Simulation summary

[PBEsol on HSE06 geometries] anatase titanium dioxide (space group I41/amd), titanium-site copper (Cu_Ti), charge -2, spin 1/2, about C2v symmetry, nucleus: Ti with 6 O at 1.86 to 2.01 Å, 3.71 Å from the atom with the most spin, mean of 2 alike (remark: hardly checked against measurements for such a metal): isotropic ⁴⁷Ti hyperfine coupling a = -1.19 MHz, axial ⁴⁷Ti hyperfine coupling b (A∥ = a + 2b) = -0.62 MHz
[PBEsol on HSE06 geometries] 4H-SiC (space group P63mc), Ti on Si's site next to a vacancy of C, 4H polytype, charge +1, spin 1/2, on the hexagonal site of C and the quasi-cubic site of Si, about Cs symmetry, nucleus: Ti with 3 C at 2.00 to 2.13 Å, part of the defect and with the most spin (remark: transition-metal guests' couplings missed their lab check; much of the isotropic part may be the PAW potential's error; the orbital term is left out, and may be large): isotropic ⁴⁷Ti hyperfine coupling a = 4.08 MHz